DFT results

NbCr4C3 (R-3m) / DFT-r2SCAN / density 6.28 g/cm³ / energy above competing phases 65 meV/atom / cohesive energy 5.50 eV/atom / states at Fermi level 0.35 per eV per atom
Ta$_{30}$Ir$_7$Cu$_3$ (Pmmm) / DFT-r2SCAN (remark: with spin-orbit coupling) / energy above competing phases 41 meV/atom